DFT (r2SCAN) predicts that Zn2Pt3O8 (space group R3m) has a volume of 12.4 A^3/atom.